Computed values

WGeSi (space group Amm2), Mn substituting for W (site 2 of 3), 25% Mn by PBE → average DOS within approximately ±0.4 eV of the Fermi level 0.295 states/eV per atom, spin polarization around the Fermi energy 29.24 %, total magnetic moment per cell 0.899 Bohr magnetons, highest spin magnetic moment among all atomic sites 0.993 Bohr magnetons
Zn4Hg3MgS8 (space group R3m) by GLLB-SC → calculated E_g 1.87 eV